First-principles data

Compound; Symmetry; Case; Theory; Result; measured
rhombohedral BiFeO₃; -; +2% (101̄0) biaxial strain; DSH; "calculated minimum direct energy gap 4.566 eV; maximum spin magnetic moment on a single atom 4.337 μB"; unstrained BiFeO3 (perovskite, R3c): ordered moment 3.7 μB (for Fe, neutron diffraction)
LaCu₂InO₄; P3̄m1, No. 164; -3% (0001) biaxial strain; PBEsol; calculated minimum direct energy gap 0.760 eV; -
Hg₂Ag₃; C2/m, No. 12; cell parameters taken from Au₂Ag₃; rVV10; N(E) within ~0.2 eV of EF 0.257 states/eV per atom; -
V₃Mo₂; R3̄m, No. 166; at p = 6 GPa; mBEEF; N(E) within ~0.2 eV of EF 0.756 states/eV per atom; -
La2BCl; R-3m; -; r²SCAN; mean atomic volume 26 Å^3/atom; -
1T-TiSe₂; -; -2.4% uniaxial strain parallel to [11̄00]; rVV10; "N(E) within ~0.2 eV of EF 0.332 states/eV per atom; average Fermi velocity 3.541 10⁵ m/s; energy difference ΔE with respect to the unstrained lattice 4.159 meV atom⁻¹; stress along the uniaxial loading direction (positive for tension) -2.368 GPa"; -
RaPdBr6; R-3m; -; PBEsol; lowest zone-center optical phonon frequency (negative if imaginary) -30.34 1/cm; -
MgTa₂C; R3m, No. 160; -; MACE-MPA-0 (machine-learned potential); lowest zone-center optical phonon frequency (negative if imaginary) 105.8 1/cm; -